DFT results

crystal  space group  system  theory  remark  defect formation enthalpy ΔH$_f$ [eV]
Sn$_7$Pd$_4$Sr$_3$  P$\bar{1}$, triclinic  neutral v$_\text{Sn}$ (5-fold site), vs. pure elements, 28 atoms/cell  rMS-RPBEl  doubtful: it includes the strain energy of another functional's geometry  1.52
Sn$_2$Mo$_3$V$_3$  R32, rhombohedral  neutral Mo$_\text{Sn}$, vs. pure elements, 32 atoms/cell  mBEEF  doubtful: it includes the strain energy of another functional's geometry  0.69
RuCr$_3$V$_4$  Pmmm, orthorhombic  neutral O$_\text{i}$, vs. pure elements, 32 atoms/cell  DFT (PBEsol)  -  -2.47
Tl$_3$NaBr$_4$  Cmmm, orthorhombic  neutral v$_\text{Na}$, vs. pure elements, 32 atoms/cell  MS1  doubtful: it includes the strain energy of another functional's geometry  3.33
Ti$_{11}$Sb$_5$  C2, monoclinic  neutral Ti$_\text{Sb}$ (site 2 of 2), supercell of 32 atoms, under antimony-rich conditions  DFT (PBEsol)  -  2.64
Ge$_3$Si  R$\bar{3}$, rhombohedral  neutral Ge$_\text{i}$, supercell of 64 atoms, under silicon-rich conditions  r2SCAN meta-GGA  doubtful: the cell, or its vacuum, may be too small for this result  3.44
Sr3IrN3  P63/m  neutral Ir interstitial, 28-atom cell, from the pure elements  DFT (PBEsol)  -  2.00
Zn$_2$AuCaGe  I4mm, tetragonal  neutral v$_\text{Zn}$, vs. pure elements, 25 atoms/cell  r2SCAN meta-GGA  -  1.27
Zn$_3$Cd$_3$SSe$_5$  P1, triclinic  neutral S$_\text{i}$, vs. pure elements, 24 atoms/cell  MS2  doubtful: it includes the strain energy of another functional's geometry  1.31
AlGa$_2$Sc$_2$  P4/mbm, tetragonal  neutral Al$_\text{Sc}$, vs. pure elements, 30 atoms/cell  HSE06 hybrid DFT  doubtful: it includes the strain energy of another functional's geometry  2.08
vanadium(V) oxide  Cc, monoclinic  neutral Va$_\text{O}$ (site 3 of 5), supercell of 28 atoms, under vanadium-rich conditions  DFT (PBEsol)  -  0.24
AlGa$_4$In$_3$As$_8$  Cm, monoclinic  neutral v$_\text{In}$ (site 1 of 3), vs. pure elements, 32 atoms/cell  r2SCAN meta-GGA  doubtful  3.67
CoRuMo$_2$Ta$_4$  R$\bar{3}$m, rhombohedral  neutral Mo$_\text{Ta}$ (next to 3 Co, 4 Mo and 1 Ru), vs. pure elements, 32 atoms/cell  r2SCAN meta-GGA  -  0.71
Rb2CaMgSb2  P-4m2  neutral Ca vacancy, 24-atom cell, from the pure elements  HSE06 hybrid DFT  doubtful: it includes the strain energy of another functional's geometry  3.90
hafnium germanate  P4/nbm, tetragonal  neutral v$_\text{O}$, vs. pure elements, 48 atoms/cell  optB88-vdW  doubtful: it includes the strain energy of another functional's geometry  4.09
Sc$_3$Ge$_4$  Cmcm, orthorhombic  neutral v$_\text{Ge}$ (next to 2 Ge and 7 Sc), supercell of 42 atoms, under germanium-rich conditions  r2SCAN meta-GGA  -  1.63
Pt$_2$HfMgSb$_2$  Fdd2, orthorhombic  neutral Mg$_\text{Pt}$, vs. pure elements, 24 atoms/cell  r2SCAN+rVV10  -  4.63
SrLaAs2O8  I-4  neutral O vacancy (site 2 of 2), 24-atom cell, from the pure elements  optB88-vdW  doubtful: it includes the strain energy of another functional's geometry  -0.54
titanium monotelluride  P4/nmm, tetragonal  neutral N$_\text{i}$, supercell of 32 atoms, under tellurium-rich conditions  mBEEF  doubtful: it includes the strain energy of another functional's geometry  -0.97
Sn$_2$Au$_3$Ca$_2$  C2/m, monoclinic  neutral Sn$_\text{Au}$ (11-fold site), vs. pure elements, 42 atoms/cell  SevenNet-l3i5 (machine-learned potential)  -  0.75
In$_2$AgSc$_3$  P4/mmm, tetragonal  neutral v$_\text{Ag}$, vs. pure elements, 24 atoms/cell  DFT (PBEsol)  -  1.46
SnCd$_2$Pb$_2$Se$_5$  C2/m, monoclinic  neutral H$_\text{i}$, vs. pure elements, 30 atoms/cell  HSE06 hybrid DFT  doubtful: it includes the strain energy of another functional's geometry  1.59
palladium sulfide  P$\bar{3}$m1, trigonal  neutral v$_\text{S}$, 36-atom supercell at +2% equibiaxial strain parallel to (0001), Pd-rich growth conditions  DFT (PBEsol)  -  0.15
Pd$_3$RhCa$_2$Ge$_4$  P$\bar{4}$m2, tetragonal  neutral v$_\text{Rh}$, vs. pure elements, 40 atoms/cell  PET-MAD-S 1.6 (machine-learned potential)  -  1.76
HMnCl$_3$  P$\bar{1}$, triclinic  neutral v$_\text{Cl}$ (site 2 of 3), vs. pure elements, 30 atoms/cell  rVV10  not the ground state; doubtful: this method may have relaxed the cell to another structure than the given one  3.65
MnTe$_2$S$_6$  C2/m, monoclinic  neutral v$_\text{S}$ (next to 1 Mn), vs. pure elements, 27 atoms/cell  r2SCAN+rVV10  -  0.95
Pt$_2$BaP$_2$  I4/mmm, tetragonal  neutral P$_\text{i}$, vs. pure elements, 25 atoms/cell  r2SCAN meta-GGA  -  1.66
FeLa$_2$MgO$_6$  R$\bar{3}$, rhombohedral  neutral v$_\text{O}$, vs. pure elements, 40 atoms/cell  HSE06 hybrid DFT  doubtful: it includes the strain energy of another functional's geometry  0.43
Ga$_6$PAs$_5$  P$\bar{4}$m2, tetragonal  neutral v$_\text{Ga}$ (site 1 of 3), vs. pure elements, 24 atoms/cell  PET-MAD-S 1.6 (machine-learned potential)  -  3.69
PdMg$_3$  P6$_3$cm, hexagonal  neutral Mg$_\text{Pd}$, supercell of 24 atoms, under palladium-rich conditions  r2SCAN+SOC  doubtful: it includes the strain energy of another functional's geometry  2.86
Zr$_4$C$_2$SbS  P$\bar{6}$m2, hexagonal  neutral v$_\text{Zr}$ (site 2 of 2), vs. pure elements, 32 atoms/cell  MACE-MPA-0 (machine-learned potential)  -  3.76
Mo$_3$Ti$_3$Ge$_2$Si  P31m, trigonal  neutral Ti$_\text{Ge}$, vs. pure elements, 27 atoms/cell  DFT (PBEsol)  -  1.96